| Compound | Symmetry | Theory | Magnetic moment [μB per atom] |
|---|---|---|---|
| La-Pt-Sn compound La3Pt2Sn3 | P-62m | r²SCAN | 0.0 |
| KAgS | P-6m2 | HSEsol | 0.0 |
| chromium thorium vanadium sulfide (CrTh2VS6) | P21/m | r²SCAN | 0.0 |
| strontium europium tin sulfide (Sr2EuSnS4) | Cmmm | r²SCAN | 0.9 |